With ωB97M-V with measured sublimation enthalpies, we obtain for the reaction Ru(tmm)(CO)3(g) → Ru(s) + 2 C2H2(g) + 3 CO(g) + H2(g) (tmm: trimethylenemethane) (remark: this method missed its lab check) an enthalpy of reaction at 298 K of 5.01 eV. With a mean-field microkinetic model on RPBE//rev-vdW-DF2 (worse than guessing on published processes), we obtain for thermal ALD of RhSi on Si-terminated MnP-type RhSi(011) (axes b < a < c) from RhCp(CO)2, then SiH4, then H2 (doses: 10 Pa for 2 s then 100 Pa for 10 s then 100 Pa for 10 s, with 5 s purges) (remark: this model missed its lab check; the model has no sink for the precursor's carbon, so any that stays limits growth; no growth of RhSi, with solid SiC favoured; that may be false, as this functional puts deposition too far uphill) a net Rh loading per cycle at T = 100 °C of 0.00 atoms/nm², a net Si loading per cycle at T = 100 °C of 0.00 atoms/nm², a net Rh loading per cycle at T = 300 °C of 0.00 atoms/nm² and a net Si loading per cycle at T = 300 °C of 0.00 atoms/nm². Calculations on HCHO(ads) → CH2(ads) + O(ads) on the Cu(111) surface with RPBE//rev-vdW-DF2 yield a transition-state energy relative to the gas-phase reactant of 1.79 eV. Calculations on an O atom (bonded to 1 H at 1.02 Å and 2 In at 2.09 to 2.29 Å; bonded to the added H; 0.9 Å into the amorphous In3GaZn2O8 from the interface) at an O vacancy with added 2 H (charge +4; 2.0 Å into the amorphous In3GaZn2O8 from the interface) in a stack of a-Al2O3/a-In3GaZn2O8 stack with HSE06 ΔSCF (remark: atoms' shifts narrowly missed their lab check; one small model of the interface; includes a wider rearrangement of the stack; the passivant doesn't stay bonded at the defect) yield an O 1s binding energy shift with respect to the same atom without the defect of 2.57 eV.